Relaxed structures from a DFT study of interstitial H near the interface of HfO2 on Ge(001)

They can include metastable forms and reference structures, such as a clean host or a free molecule. Learned potentials proposed many of the starting structures, and made any amorphous part.

A periodic cell (Ge176H9Hf74O172, charge +1), relaxed in HSE06:
431
Lattice="11.3521 11.3521 0 -11.3521 11.3521 0 -0.0988 -0.4446 27.7928" pbc="T T T"
Ge -0.26 8.827 0.416
Ge 0.357 2.427 0.531
Ge -3.103 5.505 0.547
Ge -5.362 7.931 0.479
Ge 5.847 7.962 0.495
Ge 0.432 13.843 0.483
Ge -0.236 20.09 0.507
Ge -8.697 11.383 0.592
Ge 2.698 11.41 0.595
Ge -3.219 16.884 0.561
Ge 3.305 5.002 0.688
Ge -2.569 11.336 0.671
Ge 8.798 11.294 0.673
Ge -6.243 14.6 0.677
Ge 5.163 14.611 0.672
Ge 3.357 16.362 0.657
Ge -1.48 7.048 1.667
Ge -4.226 9.798 1.725
Ge 7.087 9.792 1.706
Ge -1.535 18.365 1.71
Ge -7.154 12.717 1.919
Ge 4.237 12.74 1.923
Ge 4.282 18.264 1.915
Ge 1.469 4.083 1.965
Ge 4.207 6.91 1.955
Ge 1.308 9.931 1.952
Ge -1.231 12.775 2.04
Ge 1.519 15.461 1.965
Ge 1.321 21.252 1.993
Ge -1.269 1.384 2.093
Ge -4.426 15.461 2.071
Ge 6.97 15.493 2.061
Ge -0.041 5.624 3.165
Ge -2.827 8.422 3.25
Ge -5.671 11.233 3.189
Ge 5.685 11.236 3.201
Ge -0.043 16.957 3.166
Ge 2.827 19.767 3.246
Ge 2.773 8.434 3.259
Ge -2.835 14.111 3.345
Ge -2.874 19.776 3.255
Ge 8.505 14.116 3.365
Ge 5.628 5.616 3.479
Ge 0.024 11.285 3.501
Ge -8.561 14.02 3.454
Ge 2.823 14.034 3.455
Ge 5.661 16.969 3.475
Ge 0.017 22.611 3.529
Ge 1.386 18.343 4.643
Ge -1.43 4.249 4.71
Ge 1.366 6.997 4.668
Ge -7.097 9.852 4.67
Ge 4.238 9.855 4.669
Ge -4.258 12.623 4.679
Ge 7.09 12.628 4.697
Ge -1.429 15.588 4.709
Ge 4.204 4.146 4.809
Ge -4.242 7.072 4.769
Ge 7.078 7.067 4.775
Ge -1.461 9.823 4.756
Ge 9.865 9.812 4.764
Ge 4.234 15.507 4.808
Ge -9.936 12.678 4.915
Ge 1.432 12.681 4.898
Ge 2.772 5.607 6.141
Ge -0.022 8.402 6.138
Ge -5.664 14.069 6.125
Ge 5.691 14.071 6.143
Ge 2.787 16.955 6.126
Ge -0.013 19.751 6.109
Ge -0.039 2.819 6.19
Ge -2.835 5.642 6.174
Ge -5.693 8.472 6.151
Ge 5.635 8.474 6.162
Ge -8.473 11.236 6.202
Ge 2.873 11.234 6.212
Ge -2.872 11.256 6.151
Ge 8.476 11.266 6.166
Ge -0.029 14.157 6.176
Ge -2.843 16.991 6.156
Ge -4.267 4.181 7.546
Ge -7.149 7.037 7.528
Ge -9.961 9.82 7.542
Ge -1.46 12.703 7.55
Ge -4.272 15.529 7.532
Ge -1.466 1.367 7.571
Ge 1.386 4.232 7.608
Ge -1.428 7.04 7.618
Ge 4.19 7.031 7.55
Ge 1.398 9.807 7.567
Ge -4.276 9.873 7.585
Ge 7.063 9.881 7.587
Ge -7.062 12.692 7.592
Ge 4.285 12.691 7.599
Ge 1.406 15.569 7.58
Ge -1.419 18.388 7.577
Ge -0.022 -0.079 8.945
Ge -5.732 5.601 8.931
Ge 5.632 5.602 8.935
Ge -0.038 11.253 8.945
Ge -2.849 2.81 9.003
Ge 2.847 2.797 8.966
Ge -0.022 5.633 9.047
Ge -8.563 8.427 8.979
Ge 2.781 8.407 9.027
Ge -2.852 8.48 9.021
Ge 8.527 8.493 8.979
Ge -5.664 11.276 9.013
Ge 5.676 11.279 9.029
Ge 2.841 14.137 8.974
Ge -2.837 14.156 8.968
Ge -0.002 16.983 8.984
Ge 1.41 1.355 10.314
Ge -4.33 7.036 10.335
Ge 7.071 7.047 10.295
Ge 1.389 12.686 10.305
Ge 4.229 4.227 10.43
Ge 4.219 9.844 10.384
Ge -7.146 9.863 10.356
Ge -4.228 12.723 10.372
Ge 7.1 12.73 10.401
Ge -1.386 15.557 10.38
Ge 4.219 15.585 10.428
Ge 1.356 18.41 10.431
Ge -1.425 4.213 10.451
Ge 1.35 7.042 10.515
Ge -1.419 9.886 10.477
Ge 9.953 9.886 10.453
Ge -8.544 11.312 11.737
Ge 2.762 11.273 11.735
Ge -2.799 17.075 11.694
Ge 0.036 2.731 11.791
Ge -2.894 5.699 11.778
Ge -5.795 8.393 11.756
Ge 5.654 8.407 11.75
Ge 8.558 11.378 11.839
Ge -5.636 14.136 11.763
Ge 0.026 14.081 11.762
Ge 5.661 14.129 11.795
Ge 2.722 16.973 11.85
Ge 2.756 5.591 11.908
Ge -2.806 11.385 11.858
Ge 0.058 19.878 11.936
Ge -0.045 8.478 11.998
Ge -4.376 9.939 13.029
Ge -4.061 15.494 13.044
Ge 7.035 9.955 13.083
Ge -7.118 12.749 13.114
Ge 4.137 12.735 13.109
Ge -4.182 4.141 13.161
Ge 4.226 7.02 13.236
Ge -1.365 1.413 13.327
Ge 1.325 4.151 13.331
Ge -7.277 7.06 13.271
Ge 1.445 9.944 13.338
Ge -9.987 10.134 13.322
Ge -1.348 12.773 13.326
Ge 1.305 15.544 13.261
Ge -1.419 18.411 13.285
Ge -1.543 7.047 13.388
Ge -5.619 5.659 14.345
Ge -5.384 17.044 14.279
Ge 5.451 11.211 14.421
Ge -2.306 3.336 14.54
Ge -0.576 5.118 14.529
Ge 8.248 8.425 14.523
Ge -5.878 11.177 14.465
Ge -2.271 14.702 14.53
Ge -0.552 16.495 14.511
Ge 2.73 2.555 14.64
Ge -3.35 8.39 14.556
Ge 3.193 8.776 14.615
Ge -8.317 8.877 14.634
Ge 2.615 13.944 14.608
O -4.709 7.191 14.717
O 6.876 7.24 14.69
Ge 0.24 11.564 14.79
Ge 0.172 0.44 15.035
O 4.313 10.076 15.218
O -7.026 10.037 15.288
O -9.495 12.474 15.376
O 1.473 12.763 15.438
H 6.238 11.922 15.525
H -5.063 11.854 15.578
H -0.082 20.794 15.582
H -0.097 16.754 15.936
H -0.16 5.386 15.973
O -5.34 16.571 15.982
O -0.298 21.632 16.009
O 3.492 14.196 16.09
O 5.67 16.634 16.086
O -2.786 3.06 16.249
O 2.676 8.343 16.189
O -3.868 8.951 16.168
O -0.526 11.027 16.235
O -7.83 14.226 16.156
O -2.77 14.409 16.195
O -0.429 1.513 16.344
O 8.131 8.816 16.263
O 2.864 16.985 16.325
O 2.463 19.891 16.254
O 3.133 5.612 16.433
O -3.036 6.016 16.656
O -2.797 17.324 16.738
Hf 6.69 7.132 16.832
Hf -4.884 7.194 16.898
O 5.163 8.228 17.051
O 7.897 11.801 17.209
O -0.1 19.282 17.15
O 2.062 10.651 17.341
O -6.577 8.011 17.395
O 4.31 11.883 17.388
O -7.047 11.994 17.415
Hf -3.881 15.555 17.424
Hf -3.94 4.293 17.487
Hf 2.035 6.898 17.542
O 0.385 8.028 17.472
O -1.7 8.871 17.507
O -5.612 14.403 17.507
O 5.694 14.434 17.49
Hf 3.902 15.744 17.493
Hf 1.801 18.258 17.451
Hf 3.977 4.335 17.627
Hf -7.35 9.828 17.602
O -9.417 10.799 17.632
O -3.248 11.87 17.551
Hf 2.427 12.641 17.599
Hf -8.839 12.699 17.618
Hf -1.813 1.649 17.726
Hf 3.976 9.713 17.674
Hf 0.139 9.977 17.906
O 0.207 5.661 17.953
Hf -1.49 6.913 18.009
O -5.352 10.357 17.975
Hf 6.151 12.512 17.973
O 0.232 17.019 17.975
O 2.054 3.26 18.098
Hf -3.311 9.865 18.088
Hf 8.179 9.903 18.137
Hf -5.119 12.523 18.062
O 2.124 14.663 18.064
Hf 0.251 21.062 18.158
O 5.813 5.679 18.34
Hf -1.556 18.136 18.279
O -5.382 5.643 18.448
O 6.164 10.313 18.352
O 9.986 11.124 18.393
O 7.708 7.734 18.548
O -3.717 7.757 18.547
O 0.419 12.42 18.54
Hf -1.684 12.858 18.607
O 2.823 8.26 18.797
O 7.918 13.98 18.775
O 2.826 17.069 18.845
O -0.858 3.105 18.865
O -3.45 14.039 18.911
O -0.976 14.786 18.928
O -2.789 5.167 18.96
O 2.747 5.531 18.961
O -3.077 16.572 18.988
O 1.784 19.748 18.956
O -1.524 10.781 19.087
O -1.448 20.137 19.121
Hf 0.783 4.244 19.271
Hf 0.826 15.559 19.265
O -7.42 9.9 19.628
O 4.065 10.156 19.692
O 2.868 12.527 19.663
O 0.984 10.102 19.789
O -8.716 12.5 19.758
O 4.193 15.112 19.79
O -1.205 7.129 19.938
O -5.729 12.271 19.918
O 5.808 12.408 19.91
O -7.158 15.055 19.889
Hf -4.582 17.787 19.93
Hf -4.43 6.457 19.986
O -3.788 10.277 20.074
O 7.928 10.349 20.112
O 0.487 21.793 20.14
O -1.164 17.444 20.196
Hf -2.358 3.656 20.363
Hf -2.37 15.319 20.48
O -5.35 8.148 20.578
O 6.047 8.196 20.556
Hf 5.876 10.295 20.603
Hf 1.074 12.077 20.56
O -1.65 12.903 20.629
Hf 2.609 9.089 20.705
Hf -5.701 10.235 20.743
O 1.205 2.981 20.846
Hf -8.945 9.082 20.818
Hf 4.392 13.456 20.834
O 1.107 14.108 20.805
Hf 3.421 16.782 20.788
O -1.133 1.323 20.91
Hf 3.334 5.395 20.904
Hf 9.77 10.192 20.943
Hf -7.099 13.373 20.901
O 1.2 5.609 20.973
O 1.253 16.701 20.953
Hf -2.115 10.677 21.131
Hf 1.009 0.946 21.197
O -3.549 5.148 21.229
O -3.572 16.751 21.343
O 3.327 18.693 21.332
O -0.889 4.516 21.407
O 5.328 5.753 21.438
O 3.369 7.312 21.405
O -5.981 5.767 21.459
Hf -0.415 6.832 21.69
O -1.922 8.899 21.933
O 2.074 10.829 21.943
O -0.947 15.315 21.944
O 0.888 8.357 22.048
Hf -0.446 17.992 21.972
O -1.825 19.793 21.963
O -3.168 2.892 22.108
O -7.206 9.503 22.091
O 4.237 9.525 22.072
O -9.372 10.699 22.148
O -0.38 11.321 22.139
O -3.395 14.412 22.11
O 0.855 19.571 22.06
O 5.502 11.631 22.299
O -6.056 11.696 22.342
Hf -6.213 7.703 22.414
Hf 5.183 7.733 22.418
O -8.388 13.001 22.396
O 3.233 13.075 22.445
O 5.401 14.406 22.434
O 3.074 15.674 22.434
O 8.389 11.239 22.492
O -3.126 11.69 22.517
O -6.236 14.494 22.537
Hf 0.76 3.99 22.596
O 2.788 4.428 22.599
O 10.885 10.908 22.561
Hf 1.039 15.209 22.577
O -4.674 9.324 22.734
Hf -1.861 1.483 22.801
Hf -4.561 4.429 22.794
Hf -1.731 13.356 22.841
Hf -4.703 15.825 22.771
O 6.774 9.14 22.863
O 0.341 1.944 23.075
O -1.889 6.622 23.073
O -4.523 6.747 23.28
Hf 0.599 9.913 23.313
Hf 3.681 11.205 23.289
O 6.706 6.618 23.396
Hf -7.789 11.189 23.432
O -1.846 17.701 23.437
O 0.293 13.494 23.486
O 0.699 17.041 23.488
Hf -2.987 8.317 23.588
Hf 0.646 20.953 23.581
O 0.327 5.71 23.653
Hf 8.39 8.135 23.732
Hf 6.799 11.046 23.848
Hf -4.667 11.177 23.888
Hf 3.899 14.545 23.895
Hf -7.726 14.565 23.988
O 2.424 9.831 24.239
O 4.566 7.481 24.33
O -8.814 9.62 24.288
O -1.436 3.461 24.397
O -6.668 7.419 24.364
O -1 9.128 24.379
O -1.948 14.76 24.459
O 5.174 16.007 24.543
O -3.673 4.651 24.626
O 7.438 12.879 24.612
O 1.954 15.044 24.607
O -0.98 20.194 24.564
O 1.611 3.617 24.651
O -6.396 10.439 24.743
O 4.996 10.452 24.695
O -2.007 12.362 24.677
O -1.389 0.979 24.797
O 4.665 4.696 24.821
Hf -1.748 5.523 24.75
O -8.49 12.698 24.841
O -4.132 15.894 24.752
O -3.366 9.951 24.91
O 3.178 12.763 24.88
O -4.661 12.946 24.907
O 8.094 9.87 24.962
Hf 0.8 1.631 25.094
O 0.336 11.237 25.054
Hf -5.063 6.304 25.235
O -10.847 10.929 25.238
Hf -2.109 16.696 25.153
Hf 5.973 6.244 25.303
O -3.093 7.072 25.344
Hf 1.185 13.074 25.251
Hf 1.418 16.997 25.447
Hf 1.389 5.681 25.497
O -3.323 18.332 25.505
Hf -7.643 8.74 25.643
Hf 3.603 8.831 25.561
Hf -1.575 10.636 25.582
O 2.151 7.468 25.701
Hf 9.864 10.481 25.68
O 2.21 18.758 25.739
Hf -2.543 2.433 25.756
Hf -3.102 13.705 25.755
O -0.396 17.016 26.126
O -0.4 5.77 26.216
O -5.983 7.792 26.636
O -0.118 13.839 26.643
O -0.348 2.35 26.702
O 5.166 7.777 26.661
O 2.51 4.866 26.935
H 0.337 8.041 26.902
O 2.615 16.185 26.874
O 8.67 11.826 26.983
O -2.821 11.935 27.027
H 5.526 13.791 27.047
O -2.781 15.457 26.984
H 0.356 19.254 27.004
O -2.72 3.944 27.095
H -5.863 13.788 27.053
O 3.32 9.929 27.217
O -8.027 9.881 27.257
O -4.516 6.06 27.56
O -1.464 9.769 27.571
O -9.866 12.198 27.631
O 1.574 12.234 27.574
O -4.699 17.396 27.642
O 9.919 9.666 27.655

A periodic cell (Ge176H9Hf74O172, net moment 1 μB), relaxed in HSE06:
431
Lattice="11.3521 11.3521 0 -11.3521 11.3521 0 -0.0988 -0.4446 27.7928" pbc="T T T"
Ge 0.347 2.416 0.49
Ge -3.17 5.519 0.537
Ge -5.457 7.94 0.524
Ge 5.841 7.975 0.512
Ge -0.255 8.768 0.453
Ge 0.353 13.806 0.487
Ge -0.267 20.107 0.478
Ge 3.289 5 0.626
Ge -8.695 11.395 0.631
Ge 2.658 11.429 0.606
Ge -3.23 16.888 0.557
Ge -2.552 11.264 0.697
Ge 8.782 11.274 0.707
Ge -6.258 14.592 0.655
Ge 5.125 14.592 0.674
Ge 3.322 16.343 0.673
Ge -1.521 7.025 1.687
Ge -4.257 9.777 1.736
Ge 7.075 9.784 1.736
Ge -1.546 18.37 1.7
Ge 1.459 4.077 1.927
Ge 4.191 6.891 1.934
Ge -7.154 12.73 1.939
Ge 4.204 12.734 1.94
Ge 1.468 15.437 1.949
Ge 1.3 9.913 1.963
Ge 6.954 15.453 2.048
Ge 4.225 18.242 1.952
Ge 1.304 21.239 1.985
Ge -1.262 1.374 2.088
Ge -1.256 12.734 2.072
Ge -4.44 15.449 2.052
Ge -0.059 5.596 3.152
Ge -5.682 11.227 3.198
Ge 5.662 11.23 3.207
Ge -0.063 16.949 3.16
Ge -2.858 8.405 3.262
Ge 2.771 8.416 3.254
Ge -2.859 14.096 3.344
Ge -2.876 19.763 3.266
Ge 2.788 19.754 3.269
Ge -8.577 14.03 3.448
Ge 8.499 14.094 3.363
Ge 5.617 5.602 3.464
Ge 0.015 11.257 3.523
Ge 2.783 14.027 3.455
Ge 5.65 16.946 3.47
Ge 0.014 22.596 3.532
Ge 1.353 6.978 4.65
Ge -1.437 4.228 4.708
Ge -7.11 9.838 4.673
Ge 4.23 9.837 4.668
Ge -4.269 12.608 4.688
Ge 7.077 12.612 4.698
Ge -1.443 15.571 4.701
Ge 1.359 18.322 4.658
Ge 4.198 4.138 4.804
Ge -4.261 7.047 4.777
Ge 7.072 7.045 4.771
Ge -1.48 9.796 4.764
Ge 4.214 15.487 4.803
Ge -1.489 21.148 4.772
Ge -9.936 12.668 4.911
Ge 1.419 12.666 4.91
Ge 2.76 5.594 6.128
Ge -0.025 8.38 6.131
Ge -5.675 14.053 6.125
Ge 5.676 14.056 6.14
Ge 2.775 16.937 6.13
Ge -0.027 19.724 6.128
Ge -0.048 2.797 6.187
Ge -2.84 5.624 6.172
Ge -5.708 8.455 6.158
Ge 5.631 8.458 6.151
Ge -8.477 11.222 6.206
Ge -2.886 11.234 6.157
Ge 2.872 11.223 6.208
Ge 8.464 11.244 6.163
Ge -0.045 14.144 6.182
Ge -2.85 16.967 6.156
Ge -4.274 4.161 7.541
Ge -7.157 7.012 7.533
Ge 4.183 7.016 7.528
Ge -1.465 12.674 7.55
Ge -4.274 15.505 7.53
Ge 1.393 21.147 7.543
Ge -1.475 1.339 7.561
Ge 1.387 4.209 7.595
Ge -1.423 7.017 7.61
Ge 1.4 9.794 7.553
Ge -4.289 9.856 7.6
Ge 7.057 9.855 7.584
Ge -7.063 12.676 7.598
Ge 4.282 12.672 7.604
Ge 1.392 15.554 7.591
Ge -1.432 18.354 7.596
Ge -0.032 -0.113 8.928
Ge -5.723 5.59 8.935
Ge 5.616 5.582 8.909
Ge -0.021 11.24 8.943
Ge -2.857 2.784 8.989
Ge 2.84 2.772 8.963
Ge -0.016 5.608 9.034
Ge -8.566 8.394 8.988
Ge 2.791 8.402 9.003
Ge -2.832 8.469 9.013
Ge 8.507 8.458 8.984
Ge -5.677 11.261 9.037
Ge 5.681 11.261 9.028
Ge -2.848 14.113 8.965
Ge 2.841 14.129 8.976
Ge -0.015 16.951 9.021
Ge 1.391 1.325 10.291
Ge -4.293 7.016 10.328
Ge 7.04 7.006 10.29
Ge 1.401 12.675 10.314
Ge -1.408 4.164 10.422
Ge 4.224 4.22 10.411
Ge -7.157 9.827 10.374
Ge 4.231 9.822 10.377
Ge 9.93 9.863 10.433
Ge -4.234 12.707 10.401
Ge 7.104 12.708 10.404
Ge -1.397 15.484 10.396
Ge 4.227 15.574 10.43
Ge 1.367 7.036 10.474
Ge -1.392 9.873 10.474
Ge 1.352 18.393 10.461
Ge -2.842 5.662 11.746
Ge -5.721 8.407 11.748
Ge -8.628 11.236 11.738
Ge 2.807 11.282 11.728
Ge -2.869 16.967 11.666
Ge -0.003 2.649 11.782
Ge 5.634 8.371 11.761
Ge 8.608 11.395 11.837
Ge 0.044 14.039 11.81
Ge -5.689 14.11 11.77
Ge 5.68 14.132 11.797
Ge 2.744 5.585 11.874
Ge -2.758 11.381 11.864
Ge 2.755 16.969 11.872
Ge 0.003 19.845 11.943
Ge 0.005 8.462 11.979
Ge 7.084 9.917 13.021
Ge -4.091 4.089 13.139
Ge -4.292 9.936 13.056
Ge -7.213 12.701 13.053
Ge 4.175 12.731 13.134
Ge -4.127 15.45 13.099
Ge 1.315 4.115 13.233
Ge -7.184 7.068 13.241
Ge -1.502 18.321 13.204
Ge -1.456 6.983 13.344
Ge 4.181 6.999 13.257
Ge 1.483 9.966 13.315
Ge 1.341 15.521 13.284
Ge -1.135 1.151 13.398
Ge -10.159 10.164 13.405
Ge -1.316 12.722 13.406
Ge -5.479 5.69 14.334
Ge -5.47 17.011 14.326
Ge 5.56 11.206 14.388
Ge -5.807 11.279 14.379
Ge -2.212 3.175 14.532
Ge -0.543 5.036 14.495
Ge 8.227 8.344 14.469
Ge -3.153 8.38 14.524
Ge -2.287 14.673 14.549
Ge -0.567 16.465 14.467
Ge 2.795 2.682 14.587
Ge 3.198 8.803 14.626
Ge -8.222 8.946 14.586
O -4.577 7.249 14.725
O 6.792 7.216 14.721
Ge 2.655 13.929 14.663
Ge 0.309 11.499 14.884
O -6.923 10.122 15.205
O 4.429 10.054 15.21
H -9.982 12.22 15.305
H 6.353 11.92 15.496
H -5.029 12.022 15.476
O 1.503 12.758 15.502
Ge -0.567 20.677 15.488
O -7.355 14.68 15.604
O -9.509 12.937 15.745
H -0.093 5.296 15.922
H -0.132 16.805 15.882
O -5.518 5.277 16.056
O 3.571 14.225 16.108
O -5.441 16.616 16.055
O -2.742 3.056 16.205
O 3.1 5.735 16.222
O -8.419 8.456 16.237
O 2.632 8.524 16.231
O 8.09 8.746 16.224
O -3.308 8.829 16.231
O -2.75 14.416 16.225
O -0.326 10.758 16.312
O 3.053 16.994 16.315
O 0.405 19.618 16.551
O -2.856 5.975 16.685
O -2.854 17.262 16.73
O 10.434 10.517 16.776
Hf -4.665 7.157 16.884
Hf 6.65 7.161 16.872
O 0.174 7.819 16.899
O 5.019 8.088 17.223
Hf 4.118 4.446 17.334
Hf 1.946 6.855 17.371
O -6.265 8.064 17.43
O 2.255 10.756 17.409
O 4.424 12.041 17.442
Hf 1.996 18.333 17.362
Hf -3.772 4.216 17.502
Hf -7.146 9.85 17.491
Hf 4.21 9.899 17.512
O -9.217 10.615 17.467
O -3.093 11.92 17.536
O -7.002 12.036 17.463
O -5.559 14.387 17.488
O 5.862 14.416 17.508
Hf -3.871 15.533 17.486
Hf 4.074 15.781 17.502
O 8.297 11.893 17.667
Hf 2.509 12.735 17.711
O -5.142 10.42 17.789
O 6.281 10.386 17.791
O 2.392 3.242 17.891
O 0.328 5.631 17.927
Hf 0.557 9.632 17.853
O 0.308 17.259 17.882
Hf -8.885 12.55 17.975
Hf -5.049 12.508 18.043
Hf 6.347 12.502 18.031
Hf -1.421 6.867 18.087
Hf -3.08 9.94 18.125
Hf 8.381 9.859 18.071
O 2.232 14.765 18.077
Hf -1.619 17.934 18.285
Hf 0.386 21.166 18.288
O -5.33 5.631 18.41
O 5.858 5.647 18.377
O -1.357 8.913 18.386
O 7.691 7.721 18.576
O -3.581 7.765 18.555
O 0.466 12.649 18.563
O -1.298 19.874 18.551
O 0.495 1.107 18.694
Hf -1.538 1.496 18.729
Hf -1.621 12.98 18.658
O 2.905 5.568 18.779
O 2.053 8.307 18.794
O 2.937 17.096 18.831
O -0.814 3.456 18.932
O -0.925 15.015 18.867
O 1.826 19.652 18.943
O -2.828 5.268 18.999
O -3.386 14.07 18.959
O 8.058 14.072 19.001
O -3.077 16.584 19.043
Hf 1.052 4.189 19.12
Hf 0.914 15.709 19.211
O 9.926 10.833 19.347
O -1.61 11.124 19.406
O -7.295 9.863 19.56
O 4.109 9.931 19.556
O 0.936 10.29 19.787
O 2.87 12.538 19.766
O 4.298 15.102 19.85
Hf -4.414 6.512 19.949
O -5.593 12.251 19.931
O 5.784 12.281 19.914
O -1.026 6.733 20.033
O -3.784 10.141 20.049
O 7.643 10.154 20.025
O -8.46 12.442 19.971
O -7.056 15.054 19.998
Hf -4.575 17.818 19.968
O -10.357 10.359 20.101
O -1.124 17.464 20.203
Hf -2.233 3.973 20.464
O -5.353 8.163 20.596
O 5.977 8.179 20.589
Hf 0.926 12.213 20.574
Hf -2.203 15.441 20.55
Hf 2.473 9.143 20.658
Hf 5.743 10.263 20.74
O -1.367 13.304 20.749
O -1.322 1.721 20.791
O 1.241 2.917 20.767
O 1.325 5.431 20.834
Hf 3.426 5.418 20.778
Hf -8.859 9.107 20.772
Hf -5.67 10.254 20.756
O 1.184 14.287 20.753
Hf 3.47 16.793 20.796
Hf 4.428 13.442 20.894
O 1.33 16.817 20.932
Hf 0.975 0.902 20.96
Hf -6.885 13.412 21.02
Hf 9.245 10.3 21.229
Hf -2.163 10.427 21.219
O -3.425 5.443 21.337
O 3.37 7.36 21.261
O -3.491 16.865 21.385
O 3.386 18.693 21.364
O -5.927 5.78 21.476
O 5.367 5.788 21.504
O -0.841 4.509 21.81
Hf -0.42 6.763 21.879
O -1.947 19.816 21.947
O 0.873 8.389 21.998
O -1.941 8.588 21.96
O 1.985 10.897 21.97
O -0.845 15.705 22.039
Hf -0.384 17.992 22.007
O -3.234 3.088 22.109
O -7.2 9.559 22.104
O 4.14 9.567 22.059
O -0.497 11.254 22.141
O -3.28 14.504 22.135
O 0.859 19.661 22.072
O -9.365 10.87 22.203
O 10.838 11.101 22.273
O 5.387 11.7 22.333
Hf -6.198 7.737 22.424
Hf 5.093 7.757 22.41
O -5.985 11.706 22.378
Hf 1.006 4.018 22.507
O 3.037 4.45 22.53
O 8.241 11.559 22.468
O -3.128 11.665 22.461
O -8.19 13.132 22.545
O 3.194 13.145 22.466
O 5.38 14.483 22.529
O 3.097 15.761 22.495
Hf 1.072 15.281 22.555
Hf -4.577 4.549 22.746
O 6.74 9.302 22.746
O -6.021 14.497 22.657
Hf -1.814 1.811 22.824
O -4.604 9.318 22.763
Hf -1.76 13.292 22.819
Hf -4.609 15.921 22.786
O 0.302 2.051 23.14
Hf 0.596 9.908 23.308
Hf 3.573 11.265 23.314
O -1.784 6.5 23.433
O -4.578 6.76 23.385
O 6.714 6.776 23.414
O 0.287 13.486 23.358
Hf 0.625 21.149 23.44
O 0.793 5.862 23.453
Hf -7.761 11.263 23.452
O 0.824 17.154 23.503
O -1.783 17.804 23.508
Hf 8.333 8.148 23.747
Hf -2.991 8.196 23.727
Hf 6.688 11.128 23.914
Hf -4.63 11.157 23.934
Hf -7.591 14.63 24.007
Hf 3.857 14.585 23.958
O 2.4 9.807 24.238
O 4.54 7.52 24.345
O -8.901 9.743 24.339
O -1.788 3.361 24.445
O -6.742 7.497 24.366
O -0.995 9.092 24.379
O -1.018 20.364 24.442
O -1.91 14.738 24.491
O 1.709 3.686 24.578
O 1.863 15.041 24.617
O -3.979 4.646 24.675
O 4.93 10.47 24.691
O -1.963 12.283 24.659
O 9.494 12.269 24.691
O -4.077 16.031 24.726
O -6.379 10.47 24.754
O 4.868 16.092 24.795
O 4.74 4.786 24.879
O 7.996 9.891 24.943
O 3.058 12.748 24.89
O 6.93 12.923 24.901
O -3.344 9.897 24.955
O 0.344 11.218 25.038
O -8.408 12.763 24.954
O -4.532 12.926 24.974
Hf 0.961 1.745 25.106
Hf -2.031 5.382 25.066
O -11 11.148 25.085
Hf 1.081 13.105 25.195
Hf -2.084 16.712 25.16
Hf -5.274 6.3 25.31
Hf 5.999 6.322 25.326
Hf 1.429 5.742 25.401
O -3.234 7.021 25.517
Hf 1.445 17.04 25.457
O -3.278 18.385 25.539
Hf 3.589 8.864 25.589
Hf 9.792 10.532 25.635
Hf -1.539 10.582 25.607
Hf -7.71 8.801 25.652
O 2.147 7.519 25.803
Hf -2.946 13.641 25.825
Hf 8.489 13.658 25.811
O 2.196 18.807 25.841
O -0.365 5.701 26.111
O -0.368 17.012 26.136
O -0.319 2.323 26.645
O -0.288 13.729 26.645
O -6.099 7.803 26.689
O 5.188 7.844 26.677
O 2.527 4.842 26.859
H 0.343 7.951 26.948
O 2.567 16.164 26.9
O -2.731 4.106 26.956
O -2.758 11.863 27.049
O 8.587 11.852 27.042
H -5.871 13.747 27.044
O -2.78 15.463 26.984
H 0.312 19.287 26.964
H 5.486 13.76 27.051
O 3.318 9.98 27.23
O -8.005 9.928 27.285
O -4.655 6.035 27.631
O -1.447 9.704 27.596
O 9.887 9.691 27.625
O -9.866 12.174 27.629
O 1.52 12.239 27.587
O -4.703 17.416 27.637
